tetragonal Ba2ZrTiO6 (P4/mmm); HSEsol; calculated Eg (direct) 3.324 eV
monoclinic In4S5Se (C2), +1% uniaxial deformation along [100], cell otherwise fixed; HSE06@PBE (remark: doubtful: the step to a band edge, which was taken from another method's bands, may not hold here); calculated Eg (direct) 1.315 eV